DFT results

According to transition-state theory on HSE06-D3(BJ)//r2SCAN+rVV10, the reaction OH* + aniline → NHPh* + H2O (surface group's replacement) on hydroxylated anatase TiO2(001), with 4.7 terminal OH per nm² (1.28 nm² cell) (remark: not checked against measurements; the barrier may be largely the molecule's release from another site; the products lie above the transition state) has a log10 of the rate constant in s⁻¹ from the adsorbed state at 100 °C of -3.2, a log10 of the rate constant in s⁻¹ from the adsorbed state at 200 °C of 0.2, a log10 of the rate constant in s⁻¹ from the adsorbed state at 300 °C of 2.4 and a log10 of the rate constant in s⁻¹ from the adsorbed state at 400 °C of 4.0.
At the r2SCAN + T-matrix and Boltzmann transport level, Al_C in cubic diamond (carbon) (q = +1, 2 unpaired spins, without phonon-carrier scattering) (remark: this method missed its lab check on dopants that give free carriers; leaves out scattering by the defect's spin or reorientation; rough, as its spin state depends on the k-points; sensitive to a small gap between the defect's levels) shows a critical defect concentration for a 10% drop in κ_L at room temperature of 1.4e+18 cm⁻³ and a critical defect concentration for a 50% drop in κ_L at room temperature of 2.2e+19 cm⁻³.
According to HSE06, Si on Hf's site in monoclinic HfO2 (P21/c) (neutral, Si relaxed off the site) has a smallest eigenvalue of the on-site force-constant matrix of Si of 25.2 eV/Å², an on-site force constant of Si along the intermediate principal axis of 36.9 eV/Å² and an on-site force constant of Si along the stiffest direction of 40.3 eV/Å².
At the scalar-relativistic r2SCAN level, a neutral O atom interacting with a neutral Ru atom in vacuum (lowest electronic state found, relative to the separated-atom limit) (remark: not checked against measurements) shows a two-body interaction energy at 1 Å separation of 32.80 eV, a two-body interaction energy at 1.1 Å separation of 16.37 eV, a two-body interaction energy at 1.2 Å separation of 6.757 eV, a two-body interaction energy at 1.3 Å separation of 1.222 eV, a two-body interaction energy at 1.4 Å separation of -2.101 eV and a two-body interaction energy at 1.5 Å separation of -4.093 eV.
At the r2SCAN+rVV10 level, La in place of Zr paired with a vacancy of O at the 180° domain wall on (100) in polar orthorhombic (Pca21) ZrO2 (with the tetragonal pattern reversed and the polar layers in register, charge +1, defect at (0, 0, 0) and (0.25, -0.25, 0.25) of the non-polar parent's cell, 3-fold O site, one defect per 51 Å² of wall) (remark: not checked against measurements; uncorrected for its images' field, which can attract the wall) shows an abs(ΔE) between the two domains of 0.004 eV.
At the rev-vdW-DF2//r2SCAN+rVV10 level, O adatom on clean In0.5Ga0.5As(110) (θ = 0.69 nm⁻²) (remark: the same calculation in r2SCAN+rVV10 missed its lab check; the alloy is an ordered stand-in; a bond of the surface opens) shows an adsorption energy, negative when adsorption is favourable of -4.77 eV and an E_ad referenced to 0.5 O2 of -1.69 eV.
According to RPBE//rev-vdW-DF2, the elementary step Al(CH3CH(CH2)CH3)3* + RhCl(CO)2* → Al(CH3CH(CH2)CH3)3Cl* + Rh(CO)2* on RhAl(110) with mixed Al/Rh termination (remark: this method puts whole depositions too far uphill) has a ΔE of reaction with adsorbates at infinite separation of -0.75 eV.
At the HSE06 ΔSCF on r2SCAN+rVV10 geometries level, an Al atom (bonded to 3 F, and to O of the surface) of intact adsorbed AlF3 on hydroxylated α-Al2O3(0001) (15.3 bridging OH/nm²) (θ = 0.73 nm⁻²) (remark: its lab check passed, but had no case like this; its calibration, in a metal, may not carry over) shows a binding energy E_b of the aluminum 2p3/2 level with respect to the vacuum level of the surface without adsorbates (calibrated to one measured line) of 79.49 eV.
At the HISS level, fluorine incorporated in place of oxygen in an amorphous In-Ga-O network (In-to-Ga ratio of 3 to 1) (O site with d(O–Ga) = 1.97 Å and d(O–In) = 2.12, 2.19, 2.32 Å in the defect-free cell) (remark: a learned potential made the glass; not checked against measurements; one site in one model) shows a reaction energy for filling the oxygen vacancy with ½F2 (charge state +2 → +1, Fermi level at the CBM, negative if favorable) of -4.55 eV.
According to HSE06 on r2SCAN geometries, an O atom (bonded to 3 Ga; 3.54 Å from the defect) at interstitial H (charge -1; as a hydroxyl; nearest metals Ga at 2.4 Å, Zn at 2.4 Å, Ga at 2.7 Å, Ga at 2.8 Å and Ga at 2.8 Å) in amorphous ternary oxide containing gallium and zinc in a mole ratio of 1 to 1 (remark: such values missed their lab check; a learned potential made the glass; metals trap two of the electrons, and in HSE06 such forms are almost never as stable as charge +1; includes a lasting rearrangement of the glass) has an electric quadrupole coupling constant C_Q of the O-17 nucleus of 4.36 MHz.
At the r2SCAN-D4//ωB97X-D3(BJ) level, the ionizing electron–InH(OH2) collision in the gas phase that yields the InH cation, a neutral H2O fragment and 2 free electrons (remark: not checked against measurements) shows a thermodynamic energy threshold E_thr at 0 K of 8.19 eV.
At the HSE06 ΔSCF on r2SCAN+rVV10 geometries level, a C atom (in C5H9O2; bonded to H and 2 C) of reacted acetylacetone (enol) (turned into C5H9O2 (with H from the slab, on Si)) on H-terminated Si(110) (one H per top-layer Si atom) (θ = 0.80 nm⁻²) (remark: not checked against measurements; other products may be lower) shows a chemical shift ΔE_b of the C 1s photoelectron line, taking C attached to H and 2 other C in gaseous acetylacetone as zero of -1.43 eV.
According to r2SCAN+rVV10, the reaction ethanedithiol → C2H5S2* + H* (by S-H scission, with the H going to the surface's N; ethanedithiol = 1,2-ethanedithiol) on bare TiN(100) slab (surface cell area 1.16 nm²) has a newly formed H-N bond length in the product of 1.04 angstrom.
At the optB88-vdW//r2SCAN+rVV10 level, the reaction HfCl4 → HfCl3* + Cl* at a full inhibitor layer of 3-hexyne (bound by hexyne → C6H9* + ½ H2; 3.4 per nm²) on bare W(110) slab (surface cell area 1.48 nm²) (remark: not checked against measurements) shows a reaction energy with the products still adsorbed, referenced to the separated reactants of 0.82 eV.
According to PBEsol, polar orthorhombic Hf0.5Zr0.5O2 (space group 29) with cation-site Fe at 12.5% and compensating O vacancies on 3.12% of the O sublattice (at zero stress, one Hf14Zr14Fe4O62 SQS realization, spatially uniform switching, roles of polar and spacer layers exchanged) (remark: the same calculation in r2SCAN+rVV10 missed its lab check; an electronic state is unsure; real films switch at far lower fields) has an E_c,int from the path's maximum slope, forward direction of 12.0 MV/cm and an intrinsic coercive field from max. dE/dP along the path, backward switching of 8.7 MV/cm.
According to PBEsol, HfO2 (Pca2₁) doped with Ce at 6.25% of the cation sublattice (cell and ions relaxed to zero stress, single Hf30Ce2O64 SQS cell) (remark: not checked against measurements) has a calculated band gap (counting any defect levels) of 2.10 eV.
At the HSE06 ΔSCF level, a Si atom (bonded to 4 C at 1.84 to 1.98 Å; 0.8 Å into the 4H-SiC from the interface at the Si face (0001) of 4H-SiC) in a stack of 4H-SiC with a nitrided SiO2 dielectric on its polar faces (remark: atoms' shifts narrowly missed their lab check; one small model of the interface; the frozen core made Si's shifts 12% too large in test molecules) shows a Si 2p binding energy shift relative to the average inside the 4H-SiC of 0.03 eV.
At the scalar-relativistic ωB97M-V level, a neutral He atom interacting with a neutral W atom in vacuum (lowest electronic state found, relative to the separated-atom limit) (remark: not checked against measurements) shows a two-body interaction energy at 0.1 Å separation of 9149.7 eV, a two-body interaction energy at 0.125 Å separation of 6258.2 eV, a two-body interaction energy at 0.15 Å separation of 4476.4 eV, a two-body interaction energy at 0.2 Å separation of 2482.6 eV, a two-body interaction energy at 0.25 Å separation of 1504.4 eV and a two-body interaction energy at 0.3 Å separation of 981.1 eV.
At the CCSD(T)//ωB97X-D3(BJ) level, the reaction SiHF3(g) → SiF3(g) + H(g) (remark: not checked against measurements) shows an energy required to break the bond at T = 0 K of 4.29 eV.
At the RPBE//rev-vdW-DF2 level, the reaction Ni(CH2CHCH2)(Cp)* + H* → Ni(CH2CHCH2)* + CpH* on Al/Ni-terminated NiAl(110) (remark: the path may rise further; only an estimate, as no saddle converged) shows a ΔE‡ from the separately adsorbed reactants of 2.22 eV.
At the rev-vdW-DF2//r2SCAN+rVV10 level, (1,5-cyclooctadiene)(ethylcyclopentadienyl)iridium adsorbed on α-cristobalite SiO2(101) with 4.9 single silanols per nm² (adsorbed without dissociation, 0.61/nm²) (remark: the same calculation in r2SCAN+rVV10 missed its lab check) shows an adsorption energy, negative when adsorption is favourable of -0.90 eV.
At the r2SCAN level, H interstitial in amorphous In-Ga-Zn-O (In:Ga:Zn = 2:1:2) (total charge 0, r(Zn–H) = 1.66 Å, r(H···O) = 2.66 Å to the nearest O) (remark: a learned potential made the glass) shows a net charge on H by Bader partitioning of -0.08 e.
At the r2SCAN level, an In atom (bonded to 5 O; 2.91 Å from the defect) at interstitial H (charge -1; as H on metal; nearest metals Zn at 1.7 Å, In at 1.9 Å, Zn at 2.5 Å, In at 2.9 Å and Zn at 3.2 Å) in a-In–Ga–Zn–O with cation ratio In:Ga:Zn = 1:1:4 (remark: such values missed their lab check, which had only other elements; a learned potential made the glass; usually not the lowest form at this charge) shows an indium-115 quadrupolar coupling C_Q of 101 MHz and an EFG asymmetry parameter η of 0.85.
According to r2SCAN ΔSCF, an In atom (with a share of the trapped electrons; neighbours O at 2.13, 2.19, 2.20 and 2.31 Å; nearest metal Zn at 2.52 Å; 3.7 Å from the defect) at an O vacancy holding one H (charge -1; as H on metal; the missing O was bonded to 1 In, 2 Ga and 1 Zn; nearest metals Ga at 1.8 Å, In at 2.5 Å, Ga at 2.5 Å, Zn at 2.7 Å and Zn at 2.9 Å) in InGaZnO4 (amorphous, low density, 5.53 g/cm³) (remark: not checked against measurements; a learned potential made the glass; it may ionize in a larger cell; metals trap two of the electrons, and in HSE06 such forms are almost never as stable as charge +1; includes a lasting rearrangement of the glass; without the cell's charged background, about 0.2 eV higher per unit of positive charge) has an E_B(In 3d) − ⟨E_B(In 3d, defect-free film)⟩ of -1.20 eV.
At the r2SCAN-D4//ωB97X-D3(BJ) level, the gas-phase ion-pair formation e⁻ + SH(OMe) → S(OMe)⁺ + H⁻ + e⁻ (remark: not checked against measurements) shows a thermodynamic energy threshold E_thr at 0 K of 11.24 eV.
At the r2SCAN+rVV10 level, tetragonal (P42/nmc) Hf0.5Zr0.5O2 (clamped to the polar phase's (101) plane at -1% biaxial strain, in its own lowest orientation, one quasi-random Hf16Zr16O64 cell) shows a volume per cation of 32.94 Å^3 and an average in-plane stress (positive = tensile, negative = compressive) of -3.9 GPa.
As measured, Be2Nb3 (P4/mbm) has a = 6.5, c = 3.36 Å. At the r2SCAN level, Be2Nb3 (P4/mbm) shows a unit-cell parameter a of 6.509 angstrom and a lattice parameter c of 3.363 angstrom.
According to PBEsol at r2SCAN's lattice, the H_i-V_Hf complex in hafnium silicate (I41/amd) (charge -1, C1 symmetry, local vibrational mode: the 2nd highest of 3 found about its light atoms, mainly a stretch of Si-O, in a phonon gap) (remark: its lab check passed, but had no case like this; further local modes may be missing) has a harmonic wavenumber ν̃ of 748 cm^-1.
According to r2SCAN on PBEsol geometries, randomly placed Ir atoms on Si sites in iridium monosilicide (Pnma) (concentration 6% on the silicon sublattice, 3.0 per 100 sites overall) (remark: a cell changed shape, which a film might not allow) has an approximate relative contribution of silicon to the PDOS at E_F of 9 % and an approximate relative contribution of iridium to the PDOS at E_F of 91 %.
At the ωB97M-V//ωB97X-D3(BJ) level, gaseous IrF4⁺ (triplet, cation of: iridium tetrafluoride) (remark: a ground state's spin is unsure) shows a relative electronic energy of the quintet state (triplet = 0) of 0.11 eV and a singlet–triplet electronic energy gap (E_S − E_T) of 0.14 eV.
According to PBEsol, polar orthorhombic Hf0.5Zr0.5O2 (space group 29) with cation-site Yb at 18.8% and compensating O vacancies on 4.69% of the O sublattice (cell and ions relaxed to zero stress, single Hf13Zr13Yb6O61 SQS cell) (remark: not checked against measurements; the polar phase is strongly distorted) has an average high-frequency dielectric constant ε_∞ of 5.07.
According to r2SCAN+rVV10, P21/c-phase ZrO2 with 6.25% of the cation sites taken by Gd and 3.12% of the anion sites taken by F (cell and ions relaxed to zero stress, single Zr30Gd2O62F2 SQS cell) has an average clamped static dielectric constant of 19.5, a minimum principal static dielectric constant (clamped, constant strain) of 16.1, a middle principal static relative permittivity at fixed strain of 20.7 and a highest principal static k value at fixed strain of 21.8.